{"compound": "Sc2Pt3Al", "space_group": "R-3m, No. 166", "method": "r²SCAN", "average QTAIM atomic volume of Sc [Å3]": 11.1, "average QTAIM atomic volume of Pt [Å3]": 24.2, "average QTAIM atomic volume of Al [Å3]": 6.4}
{"compound": "TaOBr2", "space_group": "C2/m", "method": "r2SCAN+rVV10", "average QTAIM atomic volume of Ta [Å3]": 12.1, "average QTAIM atomic volume of O [Å3]": 14.3, "average QTAIM atomic volume of Br [Å3]": 32.0}
{"compound": "K2NpMoO6", "space_group": "I4/mmm, No. 139", "method": "r2SCAN+U", "average QTAIM atomic volume of K [Å3]": 16.6, "average QTAIM atomic volume of Np [Å3]": 13.9, "average QTAIM atomic volume of Mo [Å3]": 10.4, "average QTAIM atomic volume of O [Å3]": 13.5}
{"compound": "Sr2Al", "space_group": "I4/mmm, No. 139", "method": "r²SCAN", "average QTAIM atomic volume of Sr [Å3]": 28.8, "average QTAIM atomic volume of Al [Å3]": 59.2}
{"compound": "Ba2Ni5Sn4", "space_group": "C2/m, No. 12", "method": "r²SCAN", "average QTAIM atomic volume of Ba [Å3]": 28.9, "average QTAIM atomic volume of Ni [Å3]": 15.6, "average QTAIM atomic volume of Sn [Å3]": 27.7}
{"compound": "RbAgTc2O8", "space_group": "C2/m", "method": "r²SCAN", "average QTAIM atomic volume of Rb [Å3]": 26.5, "average QTAIM atomic volume of Ag [Å3]": 18.4, "average QTAIM atomic volume of Tc [Å3]": 10.9, "average QTAIM atomic volume of O [Å3]": 16.8}
{"compound": "Sn5As4Se", "space_group": "C2/m, No. 12", "method": "r²SCAN", "average QTAIM atomic volume of Sn [Å3]": 22.2, "average QTAIM atomic volume of As [Å3]": 26.0, "average QTAIM atomic volume of Se [Å3]": 27.9}
{"compound": "Ca2AuZn3Ge4", "space_group": "P-4m2", "method": "r²SCAN", "average QTAIM atomic volume of Ca [Å3]": 14.5, "average QTAIM atomic volume of Au [Å3]": 24.4, "average QTAIM atomic volume of Zn [Å3]": 16.4, "average QTAIM atomic volume of Ge [Å3]": 22.8}
{"compound": "Sr3LaAg4", "space_group": "P4/mmm, No. 123", "method": "r²SCAN", "average QTAIM atomic volume of Sr [Å3]": 21.6, "average QTAIM atomic volume of La [Å3]": 24.8, "average QTAIM atomic volume of Ag [Å3]": 36.0}
{"compound": "CaLaMgNbO6", "space_group": "Cm, No. 8", "method": "r²SCAN", "average QTAIM atomic volume of Ca [Å3]": 12.1, "average QTAIM atomic volume of La [Å3]": 17.8, "average QTAIM atomic volume of Mg [Å3]": 4.5, "average QTAIM atomic volume of Nb [Å3]": 8.6, "average QTAIM atomic volume of O [Å3]": 13.4}
{"compound": "YNi4Ga8", "space_group": "I4/mmm", "method": "r²SCAN", "average QTAIM atomic volume of Y [Å3]": 14.8, "average QTAIM atomic volume of Ni [Å3]": 13.1, "average QTAIM atomic volume of Ga [Å3]": 14.7}
{"compound": "HfCuAl2", "space_group": "Cmcm", "method": "r²SCAN", "average QTAIM atomic volume of Hf [Å3]": 15.9, "average QTAIM atomic volume of Cu [Å3]": 22.2, "average QTAIM atomic volume of Al [Å3]": 12.7}